Simulation summary

Calculations on the recoil ejection of SiF from the surface of F-modified (100) Si (2×1 reconstruction, starting termination of 1 OH + 1 H per dimer, OH on one side of the row only, 3.4 F-for-OH substitutions per nm²) (SiF group with 3 Si–Si bonds to the solid and its Si at 1.51 Å below the outermost atom, launched as a whole with 8.666 eV along the outward normal, 1.18 nm² surface cell, T = 0 K, single trajectory) with r2SCAN molecular dynamics yield a ΔE_pot at 100.3 fs of 6.65 eV, a ΔE_pot at 125.8 fs of 6.83 eV and a ΔE_pot at 155.8 fs of 6.89 eV.

With r2SCAN molecular dynamics, we obtain for the recoil ejection of OH from the surface of initially bare amorphous HfO2, then modified (added HF: 2.5 per nm²) (kick along the outward normal to the group OH as a whole, which has 3 O-Hf bonds to the surface and whose O lies 1.76 Å below the highest atom, 1.19 nm² cell at 0 K, one trajectory after a recoil of 8.592 eV) (remark: a learned potential made the glass) a ΔE_pot at 62.18 fs of 6.31 eV and a ΔE_pot at 76.51 fs of 6.45 eV.